DFT results

- Rb$_{2}$AgBiCl$_{6}$ in Fm-3m: r²SCAN+rVV10 volume 30.2 Å³/atom
- Os2CuAu2Al3 in P4/mmm: PBEsol volume 14.1 Å³/atom
- Sn$_{2}$SeS in P2$_{1}$/m: rev-vdW-DF2 volume 26.0 Å³/atom
- Ga$_{2}$AlN$_{3}$ in Pmn2$_{1}$: HSE06 volume 11.0 Å³/atom